When the point defect O_N in wurtzite AlN (P6₃mc) (net spin 1 μB at charge 0 and 0 μB at charge -1) is calculated with HISS (remark: one charge is never the lowest (negative U); one vibration describes it poorly; such barriers missed their lab check, and real ones can be far lower), the classical electron capture barrier at charge 0 from the configuration coordinate diagram is 0.11 eV and the activation barrier for capture of an electron at charge 0, Marcus model is 0.04 eV.